Computed values

At the HSE06 + Boltzmann transport with a constant mean free path level, tetragonal Mo1 N1 Ta1 (P4/nmm, No. 129) (r2SCAN structure) (remark: the same calculation in r2SCAN missed its lab check; the lattice has imaginary phonons at 295 K in one or more functionals; so anisotropic that a polycrystal's value can lie far from the mean) shows a Hall carrier density at 295 K from the absolute value of the average Hall coefficient of 2.28 ×10²² cm⁻³ and a carrier Hall mobility normalised to a mean free path of 1 nm at 295 K of 2.01 cm²/Vs.
At the LAK + Boltzmann transport with a constant mean free path level, rhombohedral Ca2 Ge1 Pd3 (R-3m, No. 166) (r2SCAN structure) (remark: the same calculation in r2SCAN missed its lab check) shows a Hall carrier density at 295 K from the absolute value of the average Hall coefficient of 4.29 ×10²² cm⁻³ and a carrier Hall mobility normalised to a mean free path of 1 nm at 295 K of 0.582 cm²/Vs.
According to r²SCAN + Boltzmann transport with a constant mean free path, hexagonal Li2 Ni12 P7 (P-6, No. 174) (r2SCAN structure) (remark: this method missed its lab check; so anisotropic that a polycrystal's value can lie far from the mean) has a Hall carrier density at 295 K from the absolute value of the average Hall coefficient of 3.40 ×10²² cm⁻³ and a carrier Hall mobility normalised to a mean free path of 1 nm at 295 K of 0.996 cm²/Vs.
According to LAK + Boltzmann transport with a constant mean free path, Mg3Cd (P63/mmc) (r2SCAN structure) (remark: the same calculation in r2SCAN missed its lab check) has a Hall carrier density at 295 K from the absolute value of the average Hall coefficient of 3.83 ×10²² cm⁻³ and a carrier Hall mobility normalised to a mean free path of 1 nm at 295 K of 1.13 cm²/Vs.
At the r²SCAN + Boltzmann transport with a constant mean free path level, orthorhombic Ca1 In1 Rh1 (Pnma, No. 62) (r2SCAN structure, axes b < a < c) (remark: this method missed its lab check) shows a Hall carrier density at 295 K from the absolute value of the average Hall coefficient of 1.96 ×10²² cm⁻³ and a carrier Hall mobility normalised to a mean free path of 1 nm at 295 K of 2.10 cm²/Vs.
According to LAK + Boltzmann transport with a constant mean free path, LuGe2 (Cmcm) (r2SCAN structure, axes c < a < b) (remark: the same calculation in r2SCAN missed its lab check; so anisotropic that a polycrystal's value can lie far from the mean) has a Hall carrier density at 295 K from the absolute value of the average Hall coefficient of 2.09 ×10²² cm⁻³ and a carrier Hall mobility normalised to a mean free path of 1 nm at 295 K of 2.30 cm²/Vs.
At the PBEsol + Boltzmann transport with a constant mean free path level, Sc3RhC4 (C2/m) (r2SCAN structure, axes c < a < b) (remark: the same calculation in r2SCAN missed its lab check; so anisotropic that a polycrystal's value can lie far from the mean) shows a Hall carrier density at 295 K from the absolute value of the average Hall coefficient of 0.794 ×10²² cm⁻³ and a carrier Hall mobility normalised to a mean free path of 1 nm at 295 K of 2.06 cm²/Vs.
At the r²SCAN + Boltzmann transport with a constant mean free path level, orthorhombic Sn5 Sr3 (Cmcm, No. 63) (r2SCAN structure, axes b < a < c) (remark: this method missed its lab check; the bands' parts of the mean Hall coefficient nearly cancel, so unequal scattering could change even its sign) shows a Hall carrier density at 295 K from the absolute value of the average Hall coefficient of 5.62 ×10²² cm⁻³ and a carrier Hall mobility normalised to a mean free path of 1 nm at 295 K of 0.340 cm²/Vs.
According to LAK + Boltzmann transport with a constant mean free path, cubic Ag1 Li2 Pb1 (F-43m, No. 216) (r2SCAN structure) (remark: the same calculation in r2SCAN missed its lab check) has a Hall carrier density at 295 K from the absolute value of the average Hall coefficient of 2.61 ×10²² cm⁻³ and a carrier Hall mobility normalised to a mean free path of 1 nm at 295 K of 1.86 cm²/Vs.
At the PBEsol + Boltzmann transport with a constant mean free path level, tetragonal Cu4 La3 O2 P4 (I4/mmm, No. 139) (r2SCAN structure) (remark: the same calculation in r2SCAN missed its lab check; may not be converged; so anisotropic that a polycrystal's value can lie far from the mean) shows a Hall carrier density at 295 K from the absolute value of the average Hall coefficient of 0.639 ×10²² cm⁻³ and a carrier Hall mobility normalised to a mean free path of 1 nm at 295 K of 3.08 cm²/Vs.
At the PBEsol + Boltzmann transport with a constant mean free path level, hexagonal Nb1 Rh3 (P6_3/mmc, No. 194) (r2SCAN structure) (remark: the same calculation in r2SCAN missed its lab check; may not be converged) shows a Hall carrier density at 295 K from the absolute value of the average Hall coefficient of 4.62 ×10²² cm⁻³ and a carrier Hall mobility normalised to a mean free path of 1 nm at 295 K of 1.46 cm²/Vs.
According to LAK + Boltzmann transport with a constant mean free path, tetragonal Al8 Ca1 Cu4 (I4/mmm, No. 139) (r2SCAN structure) (remark: the same calculation in r2SCAN missed its lab check) has a Hall carrier density at 295 K from the absolute value of the average Hall coefficient of 1.69 ×10²² cm⁻³ and a carrier Hall mobility normalised to a mean free path of 1 nm at 295 K of 1.95 cm²/Vs.
At the r²SCAN + spin-orbit coupling + Boltzmann transport with a constant mean free path level, orthorhombic Au1 Ge1 Na1 (Imm2, No. 44) (r2SCAN structure, axes a < b < c) (remark: the same calculation in r2SCAN missed its lab check; so anisotropic that a polycrystal's value can lie far from the mean) shows a Hall carrier density at 295 K from the absolute value of the average Hall coefficient of 2.31 ×10²² cm⁻³ and a carrier Hall mobility normalised to a mean free path of 1 nm at 295 K of 1.41 cm²/Vs.
At the HSE06 + Boltzmann transport with a constant mean free path level, hexagonal Li2 Sb1 (P-62c, No. 190) (r2SCAN structure) (remark: the same calculation in r2SCAN missed its lab check; this method found a gap on its coarse mesh, which may be false; may not be converged; so anisotropic that a polycrystal's value can lie far from the mean) shows a Hall carrier density at 295 K from the absolute value of the average Hall coefficient of 1.23 ×10²² cm⁻³ and a carrier Hall mobility normalised to a mean free path of 1 nm at 295 K of 0.881 cm²/Vs.
According to LAK + Boltzmann transport with a constant mean free path, orthorhombic Pt1 Sc1 Si1 (Pnma, No. 62) (r2SCAN structure, axes b < a < c) (remark: the same calculation in r2SCAN missed its lab check; so anisotropic that a polycrystal's value can lie far from the mean) has a Hall carrier density at 295 K from the absolute value of the average Hall coefficient of 1.98 ×10²² cm⁻³ and a carrier Hall mobility normalised to a mean free path of 1 nm at 295 K of 1.75 cm²/Vs.
According to HSE06 + Boltzmann transport with a constant mean free path, orthorhombic P7 Pd9 Zr5 (Amm2, No. 38) (r2SCAN structure, axes a < c < b) (remark: the same calculation in r2SCAN missed its lab check) has a Hall carrier density at 295 K from the absolute value of the average Hall coefficient of 0.801 ×10²² cm⁻³ and a carrier Hall mobility normalised to a mean free path of 1 nm at 295 K of 1.47 cm²/Vs.
According to PBEsol + Boltzmann transport with a constant mean free path, tetragonal Al3 Au1 La1 (I4mm, No. 107) (r2SCAN structure) (remark: the same calculation in r2SCAN missed its lab check) has a Hall carrier density at 295 K from the absolute value of the average Hall coefficient of 1.61 ×10²² cm⁻³ and a carrier Hall mobility normalised to a mean free path of 1 nm at 295 K of 1.72 cm²/Vs.
At the r²SCAN + spin-orbit coupling + Boltzmann transport with a constant mean free path level, tetragonal B1 Mo1 (I4_1/amd, No. 141) (r2SCAN structure) (remark: the same calculation in r2SCAN missed its lab check) shows a Hall carrier density at 295 K from the absolute value of the average Hall coefficient of 5.16 ×10²² cm⁻³ and a carrier Hall mobility normalised to a mean free path of 1 nm at 295 K of 1.15 cm²/Vs.
At the PBEsol + Boltzmann transport with a constant mean free path level, epsilon-ZrH2 (I4/mmm) (r2SCAN structure) (remark: the same calculation in r2SCAN missed its lab check) shows a Hall carrier density at 295 K from the absolute value of the average Hall coefficient of 1.64 ×10²² cm⁻³ and a carrier Hall mobility normalised to a mean free path of 1 nm at 295 K of 2.01 cm²/Vs.
At the PBEsol + Boltzmann transport with a constant mean free path level, OsSi2 (C2/m) (r2SCAN structure, axes b < c < a) (remark: the same calculation in r2SCAN missed its lab check; it has a gap, or nearly one, in some functional, so may be no metal; so anisotropic that a polycrystal's value can lie far from the mean) shows a Hall carrier density at 295 K from the absolute value of the average Hall coefficient of 1.60 ×10²² cm⁻³ and a carrier Hall mobility normalised to a mean free path of 1 nm at 295 K of 0.572 cm²/Vs.
According to r²SCAN + Boltzmann transport with a constant mean free path, ScPd (Pm-3m) (r2SCAN structure) (remark: this method missed its lab check) has a Hall carrier density at 295 K from the absolute value of the average Hall coefficient of 13.4 ×10²² cm⁻³ and a carrier Hall mobility normalised to a mean free path of 1 nm at 295 K of 0.593 cm²/Vs.
At the r²SCAN + Boltzmann transport with a constant mean free path level, orthorhombic La3 Pd4 Si4 (Immm, No. 71) (r2SCAN structure, axes a < b < c) (remark: this method missed its lab check; so anisotropic that a polycrystal's value can lie far from the mean) shows a Hall carrier density at 295 K from the absolute value of the average Hall coefficient of 4.78 ×10²² cm⁻³ and a carrier Hall mobility normalised to a mean free path of 1 nm at 295 K of 0.775 cm²/Vs.
According to r²SCAN + Boltzmann transport with a constant mean free path, CuAl2-type Mo2B (r2SCAN structure) (remark: this method missed its lab check; the lattice has imaginary phonons at 295 K in one or more functionals) has a Hall carrier density at 295 K from the absolute value of the average Hall coefficient of 5.51 ×10²² cm⁻³ and a carrier Hall mobility normalised to a mean free path of 1 nm at 295 K of 1.47 cm²/Vs.
According to r²SCAN + Boltzmann transport with a constant mean free path, hexagonal Re1 Si1 Zr1 (P-62m, No. 189) (r2SCAN structure) (remark: this method missed its lab check; so anisotropic that a polycrystal's value can lie far from the mean) has a Hall carrier density at 295 K from the absolute value of the average Hall coefficient of 0.355 ×10²² cm⁻³ and a carrier Hall mobility normalised to a mean free path of 1 nm at 295 K of 4.73 cm²/Vs.
At the HSE06 + Boltzmann transport with a constant mean free path level, B33 TiNi (Cmcm) (r2SCAN structure, axes a < c < b) (remark: the same calculation in r2SCAN missed its lab check) shows a Hall carrier density at 295 K from the absolute value of the average Hall coefficient of 2.01 ×10²² cm⁻³ and a carrier Hall mobility normalised to a mean free path of 1 nm at 295 K of 1.43 cm²/Vs.
At the PBEsol + Boltzmann transport with a constant mean free path level, C40 VSi2 (P6_222, No. 180) (r2SCAN structure) (remark: the same calculation in r2SCAN missed its lab check) shows a Hall carrier density at 295 K from the absolute value of the average Hall coefficient of 4.70 ×10²² cm⁻³ and a carrier Hall mobility normalised to a mean free path of 1 nm at 295 K of 0.802 cm²/Vs.
According to r²SCAN + spin-orbit coupling + Boltzmann transport with a constant mean free path, tetragonal Ni2 Ta1 (I4/mmm, No. 139) (r2SCAN structure) (remark: the same calculation in r2SCAN missed its lab check; the lattice has imaginary phonons at 295 K in one or more functionals) has a Hall carrier density at 295 K from the absolute value of the average Hall coefficient of 6.69 ×10²² cm⁻³ and a carrier Hall mobility normalised to a mean free path of 1 nm at 295 K of 0.690 cm²/Vs.
At the r²SCAN + spin-orbit coupling + Boltzmann transport with a constant mean free path level, hexagonal Nb3 S6 Sn1 (P6_322, No. 182) (r2SCAN structure) (remark: the same calculation in r2SCAN missed its lab check; so anisotropic that a polycrystal's value can lie far from the mean) shows a Hall carrier density at 295 K from the absolute value of the average Hall coefficient of 0.589 ×10²² cm⁻³ and a carrier Hall mobility normalised to a mean free path of 1 nm at 295 K of 2.84 cm²/Vs.
At the r²SCAN + spin-orbit coupling + Boltzmann transport with a constant mean free path level, ZrNiP2 (P4/nmm) (r2SCAN structure) (remark: the same calculation in r2SCAN missed its lab check; so anisotropic that a polycrystal's value can lie far from the mean) shows a Hall carrier density at 295 K from the absolute value of the average Hall coefficient of 2.40 ×10²² cm⁻³ and a carrier Hall mobility normalised to a mean free path of 1 nm at 295 K of 1.29 cm²/Vs.
At the LAK + Boltzmann transport with a constant mean free path level, cubic Ga12 Pd1 Y4 (Im-3m, No. 229) (r2SCAN structure) (remark: the same calculation in r2SCAN missed its lab check) shows a Hall carrier density at 295 K from the absolute value of the average Hall coefficient of 1.12 ×10²² cm⁻³ and a carrier Hall mobility normalised to a mean free path of 1 nm at 295 K of 2.14 cm²/Vs.
According to r²SCAN + spin-orbit coupling + Boltzmann transport with a constant mean free path, D023-ZrGa3 (I4/mmm) (r2SCAN structure) (remark: the same calculation in r2SCAN missed its lab check; so anisotropic that a polycrystal's value can lie far from the mean) has a Hall carrier density at 295 K from the absolute value of the average Hall coefficient of 5.63 ×10²² cm⁻³ and a carrier Hall mobility normalised to a mean free path of 1 nm at 295 K of 0.602 cm²/Vs.
At the r²SCAN + spin-orbit coupling + Boltzmann transport with a constant mean free path level, hexagonal Cu1 La1 Mg4 (P-62m, No. 189) (r2SCAN structure) (remark: the same calculation in r2SCAN missed its lab check; so anisotropic that a polycrystal's value can lie far from the mean) shows a Hall carrier density at 295 K from the absolute value of the average Hall coefficient of 1.64 ×10²² cm⁻³ and a carrier Hall mobility normalised to a mean free path of 1 nm at 295 K of 1.97 cm²/Vs.